DFT results

| crystal | symmetry | system | theory | remark | result |
|---|---|---|---|---|---|
| NiV<sub>3</sub> | Pm-3n, No. 223 | - | PBEsol | - | density of states N(E) averaged over approximately E<sub>F</sub> ± 0.4 eV 1.323 states/eV per atom |
| Gd2Te3 | Pnma | (100) surface, 11.9 Å film | HSE06 | - | maximum atom-resolved spin moment 7.088 μ_B |
| Cd2MnSbO6 | C2/m | In substituting for Cd, 1 in 8 | DD-RSH-CAM | not the ground state | calculated width of the largest electronic gap close to E<sub>F</sub> 1.895 eV; net spin magnetization integrated over the cell 17 μ_B |
| (10-10)-oriented Sn<sub>6</sub>CuAu<sub>2</sub>Ni<sub>3</sub> surface | P-3m1, No. 164 | 10.6 Å film | SG4 | - | E<sub>vac</sub> − E<sub>F</sub> 4.26 eV |
| CrMgO<sub>3</sub> | R-3, No. 148 | Bi atom occupying a Cr lattice site, 1 in 8 | SOGGA11 | doubtful: it includes the strain energy of another functional's geometry | energy of substitution 3.25 eV |
| (110)-oriented NbTaTi<sub>2</sub>C<sub>4</sub> surface | P4mm, No. 99 | 4.4 Å film | r2SCAN | - | E<sub>vac</sub> − E<sub>F</sub> 3.43 eV |
| MoSc<sub>2</sub>Si<sub>2</sub> | P4/mbm, No. 127 | - | r2SCAN | - | calculated electronic band gap 0.00 eV |
| (110)-oriented Sc<sub>3</sub>BC<sub>3</sub> surface | P4/mmm, No. 123 | 7.0 Å film | r²SCAN+rVV10 | - | E<sub>vac</sub> − E<sub>F</sub> 3.72 eV |
| La<sub>5</sub>As<sub>4</sub>Bi | R-3m, No. 166 | neutral vacant La site (site 2 of 3), 40-atom cell, from the pure elements | SOGGA | doubtful: it includes the strain energy of another functional's geometry | formation energy 5.67 eV |
| MgZn2O3 | P-3m1 | Ga substituting for Zn (site 2 of 2), 1 in 16 | r2SCAN | - | length of lattice vector a 3.013 Å; length of lattice vector c 14.76 Å; mean dopant-site bond length (CN = 6) 2.048 Å; lattice volume change on a per-atom basis 0.976 % |
| W<sub>2</sub>Ba<sub>3</sub>O<sub>9</sub> | R-3c, No. 167 | Ir atom occupying a W lattice site, 1 in 4 | PBE0 | - | calculated energy of the lowest unoccupied state relative to the highest occupied state 3.318 eV; net spin magnetization integrated over the cell 3 μ_B |
| TiHf<sub>5</sub>N<sub>6</sub> | P2/m, No. 10 | - | r2SCAN | - | density of states N(E) averaged over approximately E<sub>F</sub> ± 0.4 eV 0.325 states/eV per atom |
| ZrTi2Sn2Se10 | C2/m | - | LDA | doubtful: it includes the strain energy of another functional's geometry | ΔH<sub>f</sub> -0.82 eV/atom |
| Au<sub>6</sub>NiMg | P4/mmm, No. 123 | Cu atom occupying a Ni lattice site, 1 in 4 | HSE06 | - | density of states N(E) averaged over approximately E<sub>F</sub> ± 0.4 eV 0.289 states/eV per atom |
| NbTi<sub>2</sub>Zr<sub>2</sub>N<sub>5</sub> | R3m, No. 160 | - | r²SCAN+SOC | - | density of states N(E) averaged over approximately E<sub>F</sub> ± 0.4 eV 0.390 states/eV per atom |
| U2Co3Ge | P63/mmc | - | PBEsol+SOC | doubtful | calculated electronic band gap 0.00 eV |